When rock-salt TiN in Fm-3m (-2% uniaxial strain along [001]) is calculated with MEAM (force field), the lowest optical phonon frequency at Γ (imaginary shown as negative) is 448.1 1/cm.
We ran SevenNet-l3i5 (machine-learned potential) on MoP in P6₃/mmc, hexagonal (+3% biaxial strain in the (0001) plane) and found that its lowest optical phonon frequency at Γ (imaginary shown as negative) is 102.9 1/cm.